| crystal | space group | case | theory | remark | result |
|---|---|---|---|---|---|
| unfunctionalized TiN(100) | - | ordered monolayer of the alcohol C8H18O (R-OH → RO* + ½ H2, R = octyl), molecular coverage 4.48 nm⁻², 2 per periodic cell | BEEF-vdW on rev-vdW-DF2 geometries | not checked against measurements | SAM formation energy per molecule vs the unfunctionalized surface and gas-phase precursor (negative if exothermic) -1.57 eV; substrate work function before coating 3.14 eV |
| cobalt atom replacing molybdenum next to a missing tellurium atom in a free-standing 2H-MoTe$_{2}$ monolayer | - | - | dielectric-dependent range-separated hybrid r2SCAN | such values missed their lab check | charge-state transition level (0/-) referenced to the VBM 1.12 eV; charge-state transition level (0/-) under the CBM 0.78 eV; defect level ε(0/-1) with respect to the vacuum level -4.27 eV; charge-state transition level (-/2-) referenced to the VBM 1.60 eV; charge-state transition level (-/2-) under the CBM 0.30 eV; defect level ε(-1/-2) with respect to the vacuum level -3.80 eV |
| aq. H$_{2}$O$_{2}$ oxidation of Al(OH)$_{2}$(H$_{2}$O)-PH$_{2}$ (Al-P bond, AlP cluster model) | - | stepwise oxidative pathway, 1 M etchant, 3 added explicit waters | PBE0-D3(BJ)/SMD//B3LYP-D4 | this method missed its lab check; the change with temperature is unreliable; B3LYP-D4 and ωB97M-V disagree, so the saddle may be misplaced; the metal has fewer neighbors than in many solids, so may react far more easily than its film; the metal may hold too few waters; ωB97M-V's barriers on metals are below measured ones | log10 k (Eyring, per bond, k in s⁻¹, 80 °C, 1 M etchant) 4.6 |
| HCl-modified GaN(0001) (5.7 HCl adsorbed per nm², top Ga initially 75% OH-capped and 25% H$_{2}$O-capped) | - | reaction HCl(g) → HCl(surface, split or whole), surface area of 1.05 nm² per cell | HSE06//r2SCAN+rVV10 | not checked against measurements; a rebuilt layer, which a real surface needn't reach; the polar slab has an unscreened field; the starting surface has a lower form | mean energy of reaction for raising the coverage from 3.8 per nm² to this value -0.70 eV |
| hydrogen-covered 2×1 silicon (001) surface | - | loss peak (mostly the Si-H stretch of SiH2 bonded to two Si) in the infrared difference spectrum (after less before, reacting groups only, field normal to the surface, 20 cm-1 line width) of the step H* + H* → H2(g) (with one atom from each of two neighbouring top atoms that aren't dimerised (SiH-H and SiH-H); each site atom also has an outer H), in-plane cell area of 2.4 nm² | r2SCAN+rVV10 | not checked against measurements; the product may have lower forms | lost infrared intensity, normalised to one cell and quoted for a single line of matching height 16 km/mol |
| OH-terminated α-Al$_{2}$O$_{3}$(1$\bar{1}$02) with terminal and bridging OH densities of 4.1 and 4.1 nm⁻², respectively | - | surface Al atom (bonded to 5 O, and to S of the adsorbate; 1.6 Å below the adsorbate-free surface's top heavy atom) beside reacted H2S (split into SH (on Al) and H (on O)), surface coverage 0.82 nm⁻² | PBEsol ΔSCF on r2SCAN+rVV10 geometries | its lab check passed, but had no case like this; its calibration, in a metal, may not carry over; other products may be lower | Al 2p3/2 core ionization energy (relative to the vacuum level of the surface with no adsorbate, calibrated using one experimental peak) 78.89 eV |
| Si vacancy near the Si$_{2}$N$_{2}$O/Si(001) interface | - | d = 3.5 Å into Si from interface 1, 4 bonded Si neighbours | HSE06 hybrid DFT | one site in one model; a nearby site is lower; a lower state of another sort isn't counted; a broken-symmetry spin state; this method missed its lab check | (-1/-2) charge transition level above the a-Si$_{2}$N$_{2}$O VBM 2.59 eV; trap depth below the conduction band of amorphous Si$_{2}$N$_{2}$O, -1/-2 transition 2.41 eV |
| unpassivated clean InP(110) surface | - | reaction Ga(C2H5)3(g) → Ga(C2H5)2* + C2H5* (dissociative adsorption; Ga(C2H5)2 goes to the P atom and C2H5 to the In atom) at two top atoms that face each other across a trough (bare In and bare P), A = 1.47 nm² per surface cell | transition-state theory on HSE06-D3(BJ)//r2SCAN+rVV10 | r2SCAN+rVV10 missed its lab check on barriers | log10 of the rate coefficient in s⁻¹ for crossing the barrier out of the adsorbed state at 400 °C 12.2 |
| amorphous In-Ga mixed oxide with a molar In-to-Ga ratio of 3:1 | - | O atom (bonded to 3 In and 1 Ga; 3.86 Å from the defect) at an O vacancy (charge +2; the missing O was bonded to 2 In and 1 Ga; nearest metals Ga at 2.1 Å, In at 2.5 Å, In at 2.7 Å, In at 3.1 Å and In at 3.2 Å) | r2SCAN meta-GGA | not checked against measurements; a learned potential made the glass; without the cell's charged background, about 0.2 eV higher per unit of positive charge; with the core hole its sign may differ | initial-state ΔBE(O 1s) vs. the O mean in the defect-free film 0.63 eV; O 1s BE shift (initial state only, same atom, defective minus pristine) 0.17 eV |
| atomic H on the Si/Ti-terminated Ti5Si3(0001) surface | - | the most weakly bound atom of an adsorbed layer of 10.4 H atoms/nm² (5 per cell), with the others left on the surface, most stable site | rev-vdW-DF2 | - | lowest of the three H normal-mode frequencies in a rigid host 599 1/cm; second lowest of the three H normal-mode frequencies in a rigid host 759 1/cm; highest of the three vibrational frequencies of H (host atoms fixed) 1364 1/cm |
| SiH$_{2}$(SiH$_{3}$)-SiH$_{3}$ + HO$_{2}$⁻ reaction in water (Si–Si bond oxidation, silicon cluster model) | - | stepwise oxidation mechanism, +1 explicit H2O, 1 M etchant | ωB97M-V/C-PCM//B3LYP-D4 | this method missed its lab check; with so few waters the separated reactants lie too high, so the etchant seems too reactive | free energy of the pre-reaction complex with respect to the isolated reactants at 25 °C 14.4 kJ/mol; first transition-state free energy referenced to the reactants at infinite separation (silicon–oxygen bond formation, 25 °C) 14.0 kJ/mol; G$_{rel}$ (intermediate, scissile bond intact, 25 °C, zero at separated reactants) -5.7 kJ/mol; free energy of the second transition state (formation of the Si-O bond with cleavage of the Si-Si and O-O bonds) with respect to the isolated reactants at 25 °C 19.3 kJ/mol; product-complex free energy at 25 °C, referenced to the free reactants -511.8 kJ/mol |
| CF adsorbed on Ir(100) | - | - | RPBE//rev-vdW-DF2 | the same calculation in rev-vdW-DF2 missed its lab check | reaction energy to form it from the gases CH$_{4}$, HF and H$_{2}$ 1.42 eV |
| O in an interstitial site of the (114) symmetric tilt grain boundary about [1$\bar{1}$0] in C11b WSi$_{2}$ | - | Γ = 1/0.82 atoms/nm² | RPBE | not checked against measurements | effect of solute on work of separation, per solute atom, Rice-Wang (positive = cohesion-enhancing, negative = embrittling), without solute rearrangement to other surface sites -2.28 eV |
| near-interfacial V_O defect with one F atom added, a-HfO$_{2}$ on a-SiO$_{2}$ | - | a-SiO$_{2}$ side of interface 1, d = 1.5 Å | HISS | one site in one model; a metastable level in HSE06; the same calculation in HSE06 missed its lab check | (+1/0) charge transition level above the a-HfO$_{2}$ VBM 5.50 eV; (0/-1) charge transition level above the a-HfO$_{2}$ VBM 5.39 eV |
| wurtzite ZnO with 4.17% of the anions replaced by S | - | stress-free Zn$_{48}$O$_{46}$S$_{2}$ supercell, coherent polarization reversal via the layered hexagonal structure | r2SCAN+rVV10 | this method missed its lab check; real films switch at far lower fields | intrinsic coercive field for forward switching, from the steepest slope of the energy path 20.4 MV/cm; intrinsic coercive field from the maximum slope of the switching path, backward 20.5 MV/cm |
| ZrN | Fm$\bar{3}$m | isolated 1.78 nm thick (110) slab, conduction along [1$\bar{1}$0] at 300 K, 11 atomic planes thick | RPBE on rescaled r2SCAN geometries | not checked against measurements | ballistic conductance per unit width 19.5 G₀/nm; Sharvin conductance per unit area 0.844 ×10¹⁵ S/m²; ballistic conductance per area normalized to the bulk value 0.758; σ/σ$_{bulk}$ in the constant relaxation time approximation with τ = τ$_{bulk}$ 0.489; majority-spin fraction of the ballistic conductance 51 % |
| monoclinic HfO$_{2}$ | P2$_{1}$/c | defect pair of Hf-site Ta and Hf-site La, lowest formation energy configuration for each q | HSE06 hybrid DFT | the supercell may bias an open shell's anisotropy; not checked against measurements | algebraically smallest eigenvalue of P$_{ij}$, the elastic dipole tensor, in the -1 charge state with E$_{F}$ at the valence-band edge (positive if the crystal expands) 11.4 eV; intermediate principal value of the elastic dipole tensor (positive = expansive) for charge state -1, Fermi level at the VBM 16.0 eV; most positive principal value of the elastic dipole tensor for charge state -1, Fermi level pinned at the VBM (positive for an expansive defect) 21.1 eV |
| zinc-blende GaP | F$\bar{4}$3m | P vacancy, overall spin moment 0 μB when the defect charge is +3, 1 μB when it is +2 | r2SCAN + one-dimensional multiphonon theory with HSE06 coupling | one charge is never the lowest (negative U); one charge would lose its carrier to a band; such values missed their lab check badly, and real capture can be far faster | direct nonradiative multiphonon hole capture cross section at room temperature, initial charge state +2 6e-23 cm² |
| rutile SnO2 | P42/mnm | Rh on Sn's site, charge 0, spin 1/2, about D2h symmetry, nucleus: Rh with 6 O at 1.97 to 2.01 Å, part of the defect and with the most spin | r2SCAN on HSE06 geometries | - | Voronoi spin population of the atom 0.653 electrons |
| the aqueous oxidation of the Si-Si bond of SiH3-SiH3 (a cluster model of silicon) by HO2⁻ | - | 1 further explicit water, etchant at 1 mol/L, multistep oxidation | ωB97M-V/SMD//B3LYP-D4 | this method missed its lab check; with so few waters the separated reactants lie too high, so the etchant seems too reactive | E$_{el}$(reactant complex) − E$_{el}$(separated reactants) -21.8 kJ/mol; ΔE‡_el (separated reactants → TS1, Si-O bond formation) -23.8 kJ/mol; electronic energy of the intermediate before bond cleavage, relative to separated reactants -41.5 kJ/mol; electronic energy of the second transition state relative to the separated reactants (Si-O forms, Si-Si breaks and O-O breaks) -6.7 kJ/mol; electronic energy of the post-reaction complex with respect to the separated reactants -558.5 kJ/mol |
| H-adatom-decorated Cr_Mo in isolated 1L 2H-MoSe$_{2}$ | - | - | HSE06 hybrid DFT | the same atoms are lower as another defect; not checked against measurements | pairing energy (neutral defects, positive = bound) 1.02 eV |
| gaseous MoO2(OMe)2 | - | name: dimethoxodioxomolybdenum | G0W0@ωB97X-D3(BJ)//ωB97X-D3(BJ) | not checked against measurements | electron binding energy of occupied level 13, numbered downward from the highest with degenerate levels taken together 31.0 eV |
| SiO2 on Si(110) | - | Si atom (bonded to 2 O at 1.60 to 1.61 Å, 1 Cl at 2.03 Å and 1 Si at 2.32 Å; bonded to the added Cl; 1.3 Å into the amorphous SiO2 from the interface) at a Si dangling bond (backed by two O and one Si) with added Cl (charge 0; 1.8 Å into the amorphous SiO2 from the interface) in a stack | PBEsol ΔSCF on HSE06 geometries | atoms' shifts narrowly missed their lab check; one small model of the interface; the frozen core made Si's shifts 12% too large in test molecules | defect-induced shift in the Si 2p binding energy of the same atom 0.57 eV; Si 2p ΔBE, initial-state part (with defect minus without, same atom) 0.61 eV; core-hole screening contribution to the Si 2p shift with respect to the same atom in the absence of the defect -0.04 eV |
| CuBe | Pm$\bar{3}$m | tensile axis ∥ [110], all other σ$_{ij}$ = 0 | r2SCAN meta-GGA | - | effective elastic modulus of the slowest sound wave at tensile strain ε = 5% 15.2 GPa |